First-principles data

| Compound | Case | Method | Remark | Result |
|---|---|---|---|---|
| O vacancy close to the GaN(0001)/Al₂O₃ interface | 3.6 Å into the amorphous Al2O3 from interface 1, the Ga face, (0001), of GaN against Al2O3, at a site bonded to 3 Al | HISS | one site in one model; a metastable level in HSE06; the same calculation in HSE06 missed its lab check | +1/0 CTL relative to the GaN VBM 3.18 eV |
| N vacancy close to the GaN(11̄00)/SiO₂ interface | 1.8 Å into the GaN from interface 2, at a site bonded to 4 Ga | TASK | one site in one model; the defect moves or rebonds away from this site; a charge may be bound only by the small cell; the same calculation in HSE06 missed its lab check | +2/+1 CTL relative to the GaN VBM 0.03 eV |
| N vacancy near the interface of Si₃N₄ on the polar faces of GaN | 6.0 Å into the GaN from interface 2, the N face, (000-1), of GaN against Si3N4, at a site bonded to 4 Ga | HSE06 | one site in one model; this method missed its lab check | +3/+1 CTL relative to the GaN VBM 0.37 eV; E_c − E(+3/+1), GaN 2.84 eV; E(+3/+1) − E_V, with E_V of amorphous Si₃N₄ 0.13 eV; CTL (+3/+1) depth below the a-Si₃N₄ CBM 4.31 eV; +1/0 CTL relative to the GaN VBM 3.03 eV; E_c − E(+1/0), GaN 0.18 eV |
| H interstitial near the interface of pseudomorphic Al₀.₂₅Ga₀.₇₅N with GaN(0001) | 5.0 Å into the Al0.25Ga0.75N from interface 1, the Ga face, (0001), of GaN against Al0.25Ga0.75N, bonded to 1 Ga + 1 N at charge +1, bonded to 1 Al + 2 Ga at charge -1 | r²SCAN | one site in one model; a metastable level in HSE06; the same calculation in HSE06 missed its lab check | 0/-1 CTL relative to the GaN VBM 1.45 eV |